DFT results

- Au2Ag4InSn3 [Amm2, orthorhombic]: DFT (LDA) (remark: doubtful: it includes the strain energy of another functional's geometry) mixing enthalpy with respect to I4mm AuAg2In2 and I4mm AuAg2Sn2 7.381 meV per atom